DFT results

r²SCAN+rVV10 predicts that the band of the O-H stretch of OH bonded to Si (the lower in wavenumber of 2 such; one mode per cell) at the reacting site after the step O-SiMe3* + Al2Me6 → O-Al2Me5* + SiMe4 (earlier: SiMe3(NMe2) binds at O-H and loses NMe2 as HNMe2) on (101)-oriented alpha-cristobalite SiO<sub>2</sub> with 4.9 Q3 Si-OH surface sites per nm² (1.6 nm² supercell) (remark: such values missed their lab check in r2SCAN+rVV10; the product may have lower forms) has a wave number (harmonic) of 3794 cm⁻¹, an anharmonic wavenumber estimated from a Morse potential of 3605 cm⁻¹ and a harmonic frequency with H replaced by D of 2763 cm⁻¹.